Computed values

Formula  Case  Functional  Remark  E_th (thermochemical, 0 K) [eV]
gas-phase dissociative electron attachment e⁻ + AcOEt → CH3CH2OCO⁻ + CH3  parent molecule: ethyl acetate  ωB97M-V//ωB97X-D3(BJ)  not checked against measurements  2.68
gas-phase reaction e + RhOI2 → RhOI + I⁺ + 2e  -  CCSD(T)//ωB97X-D3(BJ)  not checked against measurements; some of this molecule's thresholds have a large triples correction; includes a large, rough spin-orbit shift  12.28
the gas-phase dissociative electron attachment e⁻ + AlEt2Cl → AlEt2⁻ + Cl  -  B2GP-PLYP-D3(BJ)//ωB97X-D3(BJ)  not checked against measurements  4.32
gas-phase dissociative electron attachment e⁻ + Nb(NtBu)F3 → NbF3 + NtBu⁻  -  B2GP-PLYP-D3(BJ)//ωB97X-D3(BJ)  not checked against measurements; a ground state's spin is unsure  5.77
gas-phase ion-pair formation e⁻ + Ru(EtCp)Et(CO)2 → RuEt(CO)2⁺ + EtCp⁻ + e⁻  -  r2SCAN-D4//ωB97X-D3(BJ)  not checked against measurements  9.09
gas-phase negative ion formation via e⁻ + HfFCl3 → HfFCl2⁻ + Cl  -  PBE0-D3(BJ)//ωB97X-D3(BJ)  not checked against measurements  3.99
electron-impact fragmentation of H3PO4 gas into the positive ion PO(OH)2⁺ and the negative ion OH⁻  parent molecule: phosphoric acid  B2GP-PLYP-D3(BJ)//ωB97X-D3(BJ)  not checked against measurements  11.40
gas-phase ion-pair formation e⁻ + Si(GeH3)(OMe)3 → Si(OMe)3⁺ + GeH3⁻ + e⁻  -  ωB97M-V//ωB97X-D3(BJ)  not checked against measurements  7.65
gas-phase dissociative ionization e⁻ + ZnMe(GeH3) → ZnMe + GeH3⁺ + 2 e⁻  -  r2SCAN-D4//ωB97X-D3(BJ)  not checked against measurements  10.95
the gas-phase dissociative ionization e⁻ + Ta(CH2Ph)Cl4 → Ta(CH2Ph)Cl3 + Cl⁺ + 2 e⁻  -  r2SCAN-D4//ωB97X-D3(BJ)  not checked against measurements  16.91
dissociative electron attachment to gas-phase W(CO)2(NH3) producing W(CO)2⁻ and NH3  -  B2GP-PLYP-D3(BJ)//ωB97X-D3(BJ)  not checked against measurements  -0.08
the gas-phase dissociative electron attachment e⁻ + WCp2H → WCp2 + H⁻  -  B2GP-PLYP-D3(BJ)//ωB97X-D3(BJ)  not checked against measurements  2.54
the gas-phase ion-pair formation e⁻ + InMeEt → InEt⁺ + CH3⁻ + e⁻  -  B2GP-PLYP-D3(BJ)//ωB97X-D3(BJ)  not checked against measurements  7.98
the gas-phase dissociative ionization e⁻ + MgCl(OiPr) → MgCl⁺ + OiPr + 2 e⁻  -  B2GP-PLYP-D3(BJ)//ωB97X-D3(BJ)  not checked against measurements  11.87
dissociative electron attachment to gas-phase HfH2F2 yielding H⁻ and HfHF2  -  CCSD(T)//ωB97X-D3(BJ)  not checked against measurements  2.71
gas-phase dissociative ionization e⁻ + nPrCHO → CH2CH2CHO⁺ (much stretched) + CH3 + 2 e⁻  parent molecule: butanal  PBE0-D3(BJ)//ωB97X-D3(BJ)  DFT may falsely share the charge between the ion's pieces  11.92
dissociative electron attachment to gas-phase BHI yielding H⁻ and BI  -  B2GP-PLYP-D3(BJ)//ωB97X-D3(BJ)  not checked against measurements  2.47
the gas-phase dissociative electron attachment e⁻ + Ir(hfac)(C2H4) → Ir(C2H4) + hfac⁻  hfac: hexafluoroacetylacetonato  ωB97M-V//ωB97X-D3(BJ)  not checked against measurements  -0.09
the gas-phase dissociative electron attachment e⁻ + n-C4H10 → nPr + CH3⁻  parent molecule: butane  PBE0-D3(BJ)//ωB97X-D3(BJ)  not checked against measurements  3.73
gas-phase dissociative ionization e⁻ + InMe2(NHMe) → InMe2⁺ + NHMe + 2 e⁻  -  PBE0-D3(BJ)//ωB97X-D3(BJ)  not checked against measurements  8.60
dissociative electron attachment to gas-phase WCl2Br yielding Cl⁻ and WClBr  -  r2SCAN-D4//ωB97X-D3(BJ)  not checked against measurements; a ground state's spin is unsure  0.94
gas-phase dissociative ionization e⁻ + Cu(hfac) → Cu⁺ + hfac + 2 e⁻  hfac: hexafluoroacetylacetonato  PBE0-D3(BJ)//ωB97X-D3(BJ)  not checked against measurements  11.60
gas-phase negative ion formation via e⁻ + TiOI → TiO⁻ + I  -  B2GP-PLYP-D3(BJ)//ωB97X-D3(BJ)  not checked against measurements  2.23
F⁻ + CHF2CFCHF2⁺ ion-pair channel of gas-phase CHF2CF2CHF2 under electron impact  parent molecule: 1,1,2,2,3,3-hexafluoropropane  r2SCAN-D4//ωB97X-D3(BJ)  not checked against measurements  11.04
gas-phase negative ion formation via e⁻ + SF3Br → SF2Br⁻ + F  -  r2SCAN-D4//ωB97X-D3(BJ)  not checked against measurements  0.33
the gas-phase dissociative electron attachment e⁻ + Al(CF3)2 → Al(CF3)⁻ + CF3  -  CCSD(T)//ωB97X-D3(BJ)  not checked against measurements  0.88
gas-phase reaction e + InH3 → InH2 + H⁺ + 2e  -  B2GP-PLYP-D3(BJ)//ωB97X-D3(BJ)  not checked against measurements  16.53
gas-phase dissociative electron attachment e⁻ + Nb(OEt)2 → Nb(OEt) + OEt⁻  -  PBE0-D3(BJ)//ωB97X-D3(BJ)  not checked against measurements  3.49
gas-phase dissociative electron attachment e⁻ + SH(NEtMe) → SH + NEtMe⁻  -  ωB97M-V//ωB97X-D3(BJ)  not checked against measurements  1.94
gas-phase electron-impact dissociative ionization e + W(CO)2(NH3) → W(CO)2⁺ + NH3 + 2e  -  PBE0-D3(BJ)//ωB97X-D3(BJ)  not checked against measurements; a ground state's spin is unsure  8.86
the gas-phase dissociative electron attachment e⁻ + BF(OH)2 → B(OH)2⁻ + F  -  B2GP-PLYP-D3(BJ)//ωB97X-D3(BJ)  not checked against measurements  6.77
S⁻ + MoS2⁺ ion-pair channel of gas-phase MoS3 under electron impact  -  CCSD(T)//ωB97X-D3(BJ)  not checked against measurements; some of this molecule's thresholds have a large triples correction; spin-contaminated  10.28